{"compound": "Ga₂GeSe₄", "space_group": "#66", "method": "HSE06", "calculated direct gap Eg^dir [eV]": 2.25, "calculated energy gap including spin-orbit interaction [eV]": 2.03}
{"compound": "C₁₇H₁₆N₄", "space_group": "#7", "method": "HSE06", "calculated direct gap Eg^dir [eV]": 1.86, "calculated energy gap including spin-orbit interaction [eV]": 1.80}
{"compound": "Tl₄Mn₃Cl₁₀", "space_group": "#139", "method": "HSE06", "calculated direct gap Eg^dir [eV]": 4.77, "calculated energy gap including spin-orbit interaction [eV]": 4.38}
{"compound": "Nb₂Ir₂InBi", "space_group": "#122", "method": "HSE06", "calculated direct gap Eg^dir [eV]": 1.04, "calculated energy gap including spin-orbit interaction [eV]": 1.03, "calculated direct band gap with SOC [eV]": 1.03}
{"compound": "SrLa₂Br₈", "space_group": "#12", "method": "HSE06", "calculated direct gap Eg^dir [eV]": 4.37, "calculated energy gap including spin-orbit interaction [eV]": 4.22, "calculated direct band gap with SOC [eV]": 4.26}
{"compound": "C₂₆H₁₈Br₄CuN₄O₂", "space_group": "#2", "method": "HSE06", "calculated direct gap Eg^dir [eV]": 1.81}
{"compound": "Fr₂TeBr₄Cl₂", "space_group": "#139", "method": "r2SCAN+rVV10", "calculated direct gap Eg^dir [eV]": 2.56, "calculated energy gap including spin-orbit interaction [eV]": 2.14, "calculated direct band gap with SOC [eV]": 2.45}
{"compound": "C13H15N3O2", "space_group": "P21/m", "method": "r2SCAN+rVV10", "calculated direct gap Eg^dir [eV]": 1.67}
{"compound": "AuRh(SO₄)₂", "space_group": "#12", "method": "r2SCAN", "calculated direct gap Eg^dir [eV]": 1.36, "calculated energy gap including spin-orbit interaction [eV]": 1.21}
{"compound": "Li₄HI₅", "space_group": "#8", "method": "HSE06", "calculated direct gap Eg^dir [eV]": 4.03, "calculated energy gap including spin-orbit interaction [eV]": 3.67, "calculated direct band gap with SOC [eV]": 3.71}
{"compound": "CrW₃(PO₄)₆", "space_group": "#1", "method": "HSE06", "calculated direct gap Eg^dir [eV]": 1.55}
{"compound": "RbAcW₂O₈", "space_group": "#12", "method": "HSE06", "calculated direct gap Eg^dir [eV]": 5.30, "calculated energy gap including spin-orbit interaction [eV]": 5.21, "calculated direct band gap with SOC [eV]": 5.21}